First-principles data

HSE06 predicts that Co_Hf in monoclinic HfZrO4 (space group Pc, no. 7) (total spin moment of 4 μB in the -1 charge state and 3 μB in the -2 charge state) (remark: the host also self-traps holes; such energies were too low in their lab check) has a vertical emission energy for radiative hole capture at charge state -2 of 0.99 eV and a Franck-Condon photoionization energy for hole release from charge -1 of 3.14 eV. r2SCAN+rVV10//rev-vdW-DF2 gives the bond scission of adsorbed CH3OH that gives CH3* and OH* on Si-terminated WSi2(112) with the tetragonal crystal structure (remark: not checked against measurements) a reaction energy with each species adsorbed separately of -2.47 eV. PBEsol + Landauer transport gives the CsCl-type IrAl(110) / 4 atomic planes of bcc Ta(110) / CsCl-type IrAl(110) junction (lowest layer named first, shared in-plane supercell holding 4:6:4 surface cells, peak strain 3.1%, angle between close-packed rows across the lower interface 16°, across the upper 16°) (remark: the same calculation in r2SCAN missed its lab check on sharp joins of pure metals; an idealized interface) a RA product of 10.6 fΩ m², an electron reflection coefficient R (mean) of 78.3 % and a conductance per area from the Landauer formula of 0.07386 ×10¹⁵ S/m². r2SCAN+rVV10//rev-vdW-DF2 predicts that cyclo-C(CCH)CHCHCHCH_ads at the Al/Ir-terminated IrAl(110) surface (remark: the same calculation in rev-vdW-DF2 missed its lab check) has a reaction energy of formation from gaseous CH4 and gaseous H2 of 8.55 eV. HSE06 (partly with r2SCAN force constants) + T-matrix and Boltzmann transport gives Na_In in InP (-2 charge state, 1 × 10²⁰ defects per cm³, excluding phonon scattering by free carriers) (remark: the same calculation in r2SCAN missed its lab check on dopants that give free carriers; the defect's scattering is probably a little low) a κL reduction at room temperature of 70 % and a defect contribution to the thermal resistivity at room temperature of 33 m K/kW. one-shot HSE06 on r2SCAN+rVV10 orbitals and geometries predicts that a freestanding (110)-oriented rutile SnO2 (P42/mnm) film 5 cation layers thick (clean slab) (remark: not checked against measurements; a one-shot gap may be too wide; the k-mesh can miss a band edge) has an electron affinity averaged over both surfaces of 6.21 eV and a calculated bandgap energy (counting any surface states) of 2.4 eV. RPBE//rev-vdW-DF2 gives the loss of one H atom from adsorbed CH3CH2I to the Mo(110) surface, leaving CH2CH2I* and H*, at a CH2CHCH2 precoverage of 2.7 per nm² (periodic surface cell of 1.12 square nanometres) (remark: not checked against measurements) a reaction energy with each species adsorbed separately of 0.19 eV. ωB97M-V/SMD//B3LYP-D4 predicts that the aqueous cleavage of the Nb-O bond of NbO(OH)2-ONbO(OH)2 (a cluster model of Nb2O5) by H3PO4 (3 further explicit waters, etchant at 1 mol/L, a path on which the metal first binds the new group) (remark: this method missed its lab check; the change with temperature is unreliable; rough, as its top isn't a saddle; the metal has fewer neighbors than in many solids, so may react far more easily than its film; the metal may hold too few waters; ωB97M-V's barriers on metals are below measured ones; forms with a further bridge, which can be much lower, were left out) has a ΔG‡ at 80 °C (maximum rise in G from the reactants or any prior minimum) of 42.5 kJ/mol, a log10 of the reaction rate per bond in 1/s from the Eyring equation at 80 °C with 1 M etchant of 6.6, a ΔG‡ at 160 °C (maximum rise in G from the reactants or any prior minimum) of 45.8 kJ/mol and a log10 of the reaction rate per bond in 1/s from the Eyring equation at 160 °C with 1 M etchant of 7.4. ωB97M-V/SMD//B3LYP-D4 predicts that the splitting of the Ge-Ge bond by aqueous F⁻ in the GeHF2-GeH3 cluster representing germanium (3 additional explicit water molecules, 1 M etchant, associative mechanism) (remark: this method missed its lab check; no saddle was found, so a constrained structure stands in for it) has an electronic energy of the Ge–F bond-forming first transition state with respect to the separated reactants of -27.3 kJ/mol. r2SCAN-D4//ωB97X-D3(BJ) gives the gas-phase ion-pair formation e⁻ + IrCp(CO)(CNMe) → Ir(CO)(CNMe)⁺ + Cp⁻ + e⁻ (CNMe: methyl isocyanide) (remark: not checked against measurements; a ground state's spin is unsure) a thermochemical threshold Eth(0 K) of 9.62 eV. r2SCAN on HSE06 geometries predicts that the V_O–V_Hf pair in orthorhombic HfO2 (space group Pca21, no. 29) (charge -3, spin 1/2, on the O site with 3 Hf at a mean 2.10 Å, about C1 symmetry, nucleus: Hf with 7 O at 2.04 to 2.27 Å, 3.52 Å from the atom with the most spin) (remark: the electron may be partly the host's own) has a net unpaired spin inside the atomic Voronoi polyhedron of 0.011 electrons. HSE06-D3(BJ)//r2SCAN+rVV10 gives the etch step (*Si)(*SiH)2SiH + H2O(g) → (*Si)(*SiH)2Si(OH) + H2(g) (H2O replacing H) on hydrogen-terminated silicon (110) with one Si-H bond per top-layer atom (lateral cell size: 1.25 nm²) (remark: r2SCAN+rVV10 missed its lab check on barriers) an E(TS) − E(adsorbed reactants) of 1.60 eV, a saddle-point energy relative to the separated-reactant asymptote of 1.47 eV, a backward activation energy Ea,b (adsorbed products as reference) of 2.01 eV and an overall barrier height (greatest energy of any state above any preceding one, desorption steps included) of 1.60 eV.